DFT results

BiSbI6 (P312) / PBE+D3(BJ) / E_f -0.72 eV per atom